We ran r²SCAN on SrCaGaGeN (space group No. 11) and found that its energy separation ΔE to the next valence band is 0.56 eV.
We ran r2SCAN+rVV10 on K$_2$CuP$_3$S$_9$ (space group No. 14) and found that its energy separation ΔE to the next valence band is 0.00 eV.
We ran r2SCAN+rVV10 on C15H16O5 (space group P-1) and found that its energy separation ΔE to the next valence band is 0.00 eV.
When CdAu$_2$O$_4$ (space group No. 88) is calculated with r²SCAN, the energy separation ΔE to the next valence band is 0.23 eV.
When Cs2TeAt6 (space group Fm-3m) is calculated with r2SCAN+rVV10, the energy separation ΔE to the next valence band is 0.00 eV.
We ran r2SCAN+rVV10 on SrAg$_2$MgCl$_6$ (space group No. 146) and found that its energy separation ΔE to the next valence band is 0.00 eV.
When CaAl4O7 (space group Pmn21) is calculated with r²SCAN, the energy separation ΔE to the next valence band is 0.00 eV.
We ran r2SCAN+rVV10 on C18H20N2S2 (space group P-1) and found that its energy separation ΔE to the next valence band is 0.02 eV.